Simulation summary

compound; system; theory; remark; mixing enthalpy ΔH_mix with respect to In5GaSe6 and Al5GaSe6 in the same 2D structure [meV atom⁻¹]
Al3In2GaSe6; two-dimensional crystal; MS2; doubtful: it includes the strain energy of another functional's geometry; -3.146
Al4InGaSe6; two-dimensional crystal; PET-MAD-S 1.6 (machine-learned potential); -; -1.468
Al2In3GaSe6; sheet; r2SCAN; -; -7.733